Computed values

compound, system, functional, remark, initial-state Ga 1s core-level shift (CLS) from the mean Ga binding energy in the defect-free film [eV], defect-induced initial-state shift in the Ga 1s binding energy of the same atom [eV]
non-crystalline Ga-Zn oxide of metal composition Ga:Zn = 5:1, "Ga atom (bonded to 4 O; 3.94 Å from the defect) at an O vacancy (charge +2; the missing O was bonded to 3 Ga; nearest metals Ga at 1.9 Å, Ga at 2.2 Å, Ga at 2.3 Å, Ga at 3.0 Å and Ga at 3.5 Å)", DFT-r2SCAN, "not checked against measurements; a learned potential made the glass; without the cell's charged background, about 0.2 eV higher per unit of positive charge; with the core hole its sign may differ", -0.09, -0.09